compound  symmetry  case  functional  remark  formation energy [eV]
MoNb<sub>2</sub>S<sub>8</sub>Ta  No. 8  neutral tantalum antisite on the niobium site (site 1 of 2), 24-atom supercell, elemental reference states  r2SCAN+D3(BJ)  -  -0.01
VF3  Pm-3m  neutral H interstitial, 32-atom cell, F-rich  r2SCAN  doubtful  2.32
BiK<sub>2</sub>Na  No. 194  neutral sodium-site vacancy, 32-atom supercell, elemental reference states  mBEEF  doubtful: it includes the strain energy of another functional's geometry  1.25
As<sub>2</sub>Ca<sub>2</sub>Cd  No. 36  neutral calcium-site vacancy (5-fold site), 30-atom supercell, elemental reference states  r2SCAN+D3(BJ)  doubtful: it includes the strain energy of another functional's geometry  4.77
NSbSr<sub>2</sub>Zn  No. 11  neutral strontium antisite on the zinc site, 30-atom supercell, elemental reference states  MACE-MPA-0 (machine-learned potential)  -  1.25
Ca<sub>2</sub>CoPt<sub>3</sub>Si<sub>4</sub>  No. 115  neutral silicon-site vacancy (site 2 of 3), 30-atom supercell, elemental reference states  BEEF-vdW  doubtful: it includes the strain energy of another functional's geometry  0.79
Nb3ReSe8 (niobium rhenium selenide)  -  Vac_Se^0 center (site 2 of 4) in a sheet, 36-atom supercell, elemental reference states  PBEsol  -  2.61
In3Ga4As7  R3  neutral In vacancy, 28-atom cell, from the pure elements  PET-OMat-S+D3(BJ) (machine-learned potential)  -  2.94
CaPb<sub>4</sub>S<sub>5</sub>  No. 87  neutral lead-site vacancy, 30-atom supercell, elemental reference states  PET-OMat-S (machine-learned potential)  -  2.19
Ag<sub>3</sub>Mg<sub>2</sub>Sc<sub>2</sub>Zn  No. 115  neutral silver antisite on the scandium site, 32-atom supercell, elemental reference states  HSE06  doubtful: it includes the strain energy of another functional's geometry  1.04
CHf<sub>3</sub>N<sub>3</sub>V  No. 38  neutral nitrogen-site vacancy (next to 4 Hf and 2 V), 32-atom supercell, elemental reference states  PBEsol  -  2.23
NNiOSc  No. 47  neutral interstitial oxygen, 32-atom supercell, elemental reference states  r2SCAN+rVV10  doubtful: it includes the strain energy of another functional's geometry  0.68
Cd<sub>3</sub>Pb<sub>4</sub>S<sub>5</sub>Te<sub>2</sub>  No. 1  neutral tellurium antisite on the lead site (site 2 of 4), 28-atom supercell, elemental reference states  LDA  doubtful: it includes the strain energy of another functional's geometry  1.38
CoFe<sub>4</sub>Mn  No. 156  neutral manganese antisite on the iron site (next to 3 Co, 6 Fe and 3 Mn), 54-atom supercell, elemental reference states  PET-OMat-S (machine-learned potential)  -  -0.11
Cu<sub>3</sub>InO<sub>2</sub>  No. 49  neutral copper antisite on the indium site, 24-atom supercell, elemental reference states  SOGGA11  doubtful: it includes the strain energy of another functional's geometry  0.57
YRhAl5  P4/mmm  neutral Al-on-Y antisite, 56-atom cell, from the pure elements  PET-OMat-S (machine-learned potential)  -  2.98
Sn3GeSi6  Cm  neutral Si vacancy (site 4 of 6), 30-atom cell, from the pure elements  r2SCAN  doubtful  1.72
Al<sub>5</sub>As<sub>7</sub>In<sub>3</sub>P  No. 6  neutral indium-site vacancy (site 2 of 3), 32-atom supercell, elemental reference states  PBEsol  doubtful  3.30
Ba<sub>2</sub>O<sub>6</sub>ReYb  No. 225  neutral oxygen-site vacancy, 40-atom supercell, elemental reference states  mBEEF  doubtful: it includes the strain energy of another functional's geometry  6.05
In<sub>2</sub>OSc<sub>6</sub>  No. 225  neutral scandium-site vacancy, 36-atom supercell, elemental reference states  r2SCAN  -  1.13
AlAuS<sub>2</sub>  No. 13  neutral sulfur-site vacancy, 32-atom supercell, elemental reference states  HSE06  doubtful: it includes the strain energy of another functional's geometry  1.79
Ti4Ta3NbC8  P-1  neutral Nb-on-Ta antisite (site 1 of 2), 32-atom cell, from the pure elements  PBEsol  -  0.20
Ba<sub>4</sub>Pd<sub>2</sub>Pt  No. 122  neutral palladium-site vacancy, 28-atom supercell, elemental reference states  HSE06  doubtful: it includes the strain energy of another functional's geometry  1.12
Al<sub>3</sub>N<sub>7</sub>Sc<sub>4</sub>  No. 8  neutral nitrogen-site vacancy (site 3 of 7), 42-atom supercell, elemental reference states  SevenNet-0 (machine-learned potential)  -  2.84
Cd<sub>5</sub>S<sub>7</sub>Zn<sub>2</sub>  No. 8  neutral cadmium-site vacancy (site 3 of 5), 28-atom supercell, elemental reference states  SCAN  doubtful: it includes the strain energy of another functional's geometry  4.40
Ga<sub>3</sub>NP<sub>2</sub>  No. 119  neutral interstitial gallium, 30-atom supercell, elemental reference states  PET-OMat-S (machine-learned potential)  -  1.43
CsPO<sub>3</sub> (cesium metaphosphate)  No. 62  neutral cesium-site vacancy, 40-atom supercell, elemental reference states  PBEsol  doubtful: the cell isn't fully relaxed  5.37
BiCsNa<sub>2</sub>  No. 166  neutral hydrogen interstitial, 32-atom supercell, elemental reference states  LDA  doubtful: it includes the strain energy of another functional's geometry  0.91
In3Ga5P8  Cm  neutral Ga interstitial, 48-atom cell, from the pure elements  optB88-vdW  doubtful: it includes the strain energy of another functional's geometry  3.44
BiSbSrZn  No. 12  neutral zinc-site vacancy, 32-atom supercell, elemental reference states  HSE06  doubtful: it includes the strain energy of another functional's geometry  0.65
ordered Si<sub>0.5</sub>Ge<sub>0.25</sub>Sn<sub>0.25</sub>  No. 164  neutral silicon-site vacancy (next to 1 Ge and 3 Sn), 32-atom supercell, elemental reference states  r2SCAN  -  1.53
Hf<sub>5</sub>N<sub>6</sub>Ti  No. 187  neutral titanium antisite on the hafnium site (site 1 of 3), 48-atom supercell, elemental reference states  HSE06  doubtful: it includes the strain energy of another functional's geometry  0.28